Computed values

| crystal | space group | system | method | remark | formation energy [eV per atom] | measured |
|---|---|---|---|---|---|---|
| monoclinic Mn3CoPt2Ni2 intermetallic | C2/m | - | PBEsol | - | -0.1 | - |
| tetragonal HfCd intermetallic | P4/nmm | - | PBEsol | - | -0.1 | - |
| orthorhombic copper silver indium sulfide CuAgIn2S4 | Ama2 | - | SevenNet-0+D3(BJ) (machine-learned potential) | - | -0.5 | - |
| orthorhombic magnesium titanium boride MgTiB4 | Immm | - | LDA | doubtful: it includes the strain energy of another functional's geometry | -0.6 | - |
| Al6AsP2Sb3 | Cm | - | PET-OMat-S (machine-learned potential) | - | -0.3 | - |
| brookite (TiO2) | - | - | r²SCAN | doubtful: it includes the strain energy of another functional's geometry | -3.4 | formation enthalpy = -3.254 eV/atom (brookite, 298 K) |
| ordered Hf0.5Zr0.5SeS | - | nanosheet | PBE | doubtful: it includes the strain energy of another functional's geometry | -1.4 | - |